Ru/Mo(110) (single adatom, 3% biaxial compression); r2SCAN+rVV10; minimum adatom–Mo distance at the TS of the lowest-barrier hop 2.32 angstrom; saddle-point height over the outermost atom of the clean surface, lowest-energy hopping path 1.84 angstrom; Bader charge in the transition state (TS) of the easiest hop -0.53 e; magnitude of the adatom's Hirshfeld spin moment at the transition state of the lowest-barrier hop 0.32 μB